Calculated properties

| Crystal | System | Method | Remark | Result |
|---|---|---|---|---|
| formation of surface-bound C₆H₆ and O from adsorbed cyclo[CH(O)CHCHCHCHCH] on Ir(100) | - | harmonic transition-state theory on RPBE//rev-vdW-DF2 | - | log10(k1/s⁻¹), forward step, T = 200 °C 10.5; log10(k1/s⁻¹), forward step, T = 300 °C 11.0; log10(k1/s⁻¹), forward step, T = 400 °C 11.3; log10 kb (s⁻¹ per site, unit coverages) at 300 °C -0.5 |
| Ru(dmbd)(CO)₃* → Ru(CO)₃* + dmbd* on Ru(0001) + 7.5 CO/nm² | 1.59 nm² cell, dmbd: 2,3-dimethylbutadiene | harmonic transition-state theory on RPBE//rev-vdW-DF2 | DFT didn't follow the whole path; an earlier saddle may be higher; may be too fast, as any rise to the separated fragments isn't counted; the reactant is unbound in this method, so this means little | log10(k1/s⁻¹), forward step, T = 200 °C -26.9; log10(k1/s⁻¹), forward step, T = 300 °C -20.1; log10(k1/s⁻¹), forward step, T = 400 °C -15.3 |
| reaction Hf(MeCp)(NH3)* → Hf(MeCp)(NH2)* + H* on Hf/N-terminated HfN(100) | - | harmonic transition-state theory on r2SCAN+rVV10//rev-vdW-DF2 | the same calculation in rev-vdW-DF2 missed its lab check on barriers; the barrier may be too low, as DFT didn't follow the whole path | log10(k1/s⁻¹), forward step, T = 200 °C 11.5; log10(k1/s⁻¹), forward step, T = 300 °C 11.6; log10(k1/s⁻¹), forward step, T = 400 °C 11.6; log10 kb (s⁻¹ per site, unit coverages) at 300 °C -8.9 |
| cyclo[C(CH₂CH₃)CH₂CH₂CH₂CH]* + * → cyclo[C(CH₂CH₃)CH₂CH₂CHCH]* + H* over Rh(100) | - | harmonic transition-state theory on optB88-vdW//rev-vdW-DF2 | the same calculation in rev-vdW-DF2 missed its lab check on barriers | log10(k1/s⁻¹), forward step, T = 200 °C 10.5; log10(k1/s⁻¹), forward step, T = 300 °C 11.0; log10(k1/s⁻¹), forward step, T = 400 °C 11.3; log10 kb (s⁻¹ per site, unit coverages) at 300 °C 6.5; log10 γ at 300 °C, γ = reaction probability per gas-surface collision 0.0 |
| the reaction Si2H6* → 2 SiH3* on Ni/Si-terminated NiSi(111) precovered with 0.6 iPr-dad per nm² | 1.54 nm² cell, iPr-dad: 1,4-diisopropyl-1,4-diazabutadiene | harmonic transition-state theory on rev-vdW-DF2 | this method missed its lab check on clean surfaces' barriers; an adsorbed state may be short-lived | log10(k1/s⁻¹), forward step, T = 200 °C 8.0; log10(k1/s⁻¹), forward step, T = 300 °C 8.8; log10(k1/s⁻¹), forward step, T = 400 °C 9.4 |
| splitting of surface-bound CoH(PF₃)₄ into surface-bound Co(PF₃)₄ and H on the Co/Si-terminated (100) face of CoSi already carrying 2.6 PF₃ adsorbates per square nanometer | in-plane cell area 1.56 nm² | harmonic transition-state theory on optB88-vdW//rev-vdW-DF2 | the same calculation in rev-vdW-DF2 missed its lab check on clean surfaces' barriers; may be too fast, as any rise to the separated fragments isn't counted | log10(k1/s⁻¹), forward step, T = 200 °C 7.0; log10(k1/s⁻¹), forward step, T = 300 °C 8.1; log10(k1/s⁻¹), forward step, T = 400 °C 8.8; log10 of the reactive sticking probability at 300 °C, assuming no blocking by the layer -0.5 |
| ZrCpCl3* + AlH₂* → ZrCpCl2* + AlH₂Cl* on Al-terminated D0_23-ZrAl₃(110) | - | harmonic transition-state theory on optB88-vdW//rev-vdW-DF2 | the same calculation in rev-vdW-DF2 missed its lab check on barriers; the barrier may be too low, as DFT didn't follow the whole path | log10(kf/s⁻¹) at 200 °C, per site at unit coverages 9.5; log10(kf/s⁻¹) at 300 °C, per site at unit coverages 10.0; log10(kf/s⁻¹) at 400 °C, per site at unit coverages 10.3; log10 kb (s⁻¹ per site, unit coverages) at 300 °C 4.6 |
| RuO(OH)(ads) → RuO₂(ads) + H(ads) on RuAl(110) with mixed Al/Ru termination | - | harmonic transition-state theory on optB88-vdW//rev-vdW-DF2 | the same calculation in rev-vdW-DF2 missed its lab check on barriers | log10(k1/s⁻¹), forward step, T = 200 °C 4.4; log10(k1/s⁻¹), forward step, T = 300 °C 6.0; log10(k1/s⁻¹), forward step, T = 400 °C 7.1; log10 kb (s⁻¹ per site, unit coverages) at 300 °C 3.9 |
| the reaction Hf(N(CH3)2)3* → Hf(N(CH3)2)2* + N(CH3)2* on Si-terminated HfSi(210) (axes b < c < a) | - | harmonic transition-state theory on optB88-vdW//rev-vdW-DF2 | the same calculation in rev-vdW-DF2 missed its lab check on barriers; the saddle has no imaginary mode on a rigid slab | log10(k1/s⁻¹), forward step, T = 200 °C -0.1; log10(k1/s⁻¹), forward step, T = 300 °C 2.4; log10(k1/s⁻¹), forward step, T = 400 °C 4.1; log10 kb (s⁻¹ per site, unit coverages) at 300 °C 8.6 |
| MoSi₂(110) surface step SiBrI₂(a) → SiI₂(a) + Br(a) (tetragonal phase, Mo/Si-terminated) | - | harmonic transition-state theory on r2SCAN+rVV10//rev-vdW-DF2 | the same calculation in rev-vdW-DF2 missed its lab check on barriers | log10(k1/s⁻¹), forward step, T = 200 °C 8.7; log10(k1/s⁻¹), forward step, T = 300 °C 9.4; log10(k1/s⁻¹), forward step, T = 400 °C 9.8; log10 kb (s⁻¹ per site, unit coverages) at 300 °C 8.7 |
| the reaction MoH2Cp2* → MoH2(Cp)* + (Cp)* on Mo(321) precovered with 1.8 (Cp) per nm² | 1.67 nm² cell | harmonic transition-state theory on r2SCAN+rVV10//rev-vdW-DF2 | the same calculation in rev-vdW-DF2 missed its lab check on clean surfaces' barriers; an adsorbate's ring lies on the surface, and has nearly left its metal; an adsorbed state may be short-lived; it may split as it lands; the barrier may be far too high, as the path may not begin at the reactant's lowest pose; may be too fast, as any rise to the separated fragments isn't counted | log10(k1/s⁻¹), forward step, T = 200 °C 6.2; log10(k1/s⁻¹), forward step, T = 300 °C 7.3; log10(k1/s⁻¹), forward step, T = 400 °C 8.0 |
| reaction CO* → C* + O* on Al/Cu-terminated η2-CuAl(001) (axes b < c < a) | - | harmonic transition-state theory on r2SCAN+rVV10//rev-vdW-DF2 | the same calculation in rev-vdW-DF2 missed its lab check on barriers; the surface itself rearranges | log10(k1/s⁻¹), forward step, T = 200 °C 0.4; log10(k1/s⁻¹), forward step, T = 300 °C 2.3; log10(k1/s⁻¹), forward step, T = 400 °C 3.6; log10 kb (s⁻¹ per site, unit coverages) at 300 °C -2.5; log10 γ at 300 °C, γ = reaction probability per gas-surface collision -6.4 |